DFT results

r2SCAN+U gives V2O3 (P-1) an incompressibility of 191 GPa. In experiments on V2O3 (karelianite, R-3c), the bulk modulus is 171 GPa (isothermal, pressure derivative assumed 4, high-pressure XRD).
r2SCAN+rVV10 predicts that NaCdBi(011) (Pnma, No. 62) has a surface energy of 0.48 J/m^2.
r2SCAN+DMFT at 600 K, paramagnetic predicts that GaVO2 (R-3m) has a maximum DMFT instantaneous local moment √⟨m_z²⟩ of 2.00 Bohr magnetons, a maximum single-axis long-lived local moment of the paramagnetic phase from DMFT of 1.47 Bohr magnetons and a paramagnetic DMFT band gap of 0.0 eV.
r2SCAN+rVV10 predicts that SnNbSe4 (P63/mmc) has a calculated band gap of 0.00 eV.
r2SCAN with spin-orbit coupling, self-consistent gives Fe6SiP2 (P-6, No. 174) a magnetic anisotropy constant K (r²SCAN, self-consistent) of 1.16 MJ/m³ and an E_MCA per magnetic atom (self-consistent r2SCAN+SOC) of 0.121 meV.
r2SCAN+rVV10 predicts that W2Fe3Ge (P63/mmc, No. 194) has a largest site-resolved magnetic moment of 2.51 Bohr magnetons, a μ_0M_s of 1.13 T, a magnitude of the spin polarization at the Fermi level of 15 % and a magnetic energy difference ΔE = E_other − E_FM (lowest-energy other order) of 25 meV per magnetic atom.
r2SCAN+U predicts that Zn4TiO5 (P21/c, No. 14) has a heat of formation of -1.97 eV/atom.
HSE06 predicts that TiMoCo2Si2 (I-42d, No. 122) has a calculated band gap of 1.20 eV.
r2SCAN gives the (100) surface of Fe4Rh3Ir9 (Pm-3n) a surface energy of 2.84 J/m^2.
r2SCAN+rVV10 gives the (110) surface of VTe4 (P4/mcc) a surface energy of 0.27 J/m^2.
r2SCAN gives K2Ba3Ta2Re2O13 (Cmcm, No. 63) a G-modulus of 89 GPa and an elastic modulus of 226 GPa.
r2SCAN+rVV10 predicts that the (11-20) surface of In13P11S3 (P3) has a surface energy of 0.73 J/m^2.